Q: What does r²SCAN give for an O vacancy near the interface of SiO2 on Si0.75Ge0.25(110) strained to Si (5.1 Å into the amorphous SiO2 from interface 1, at a site bonded to 2 Si) (remark: one site in one model; shallow levels aren't counted)?
A: The stable charge across the gap of Si0.75Ge0.25 is 0.00 e.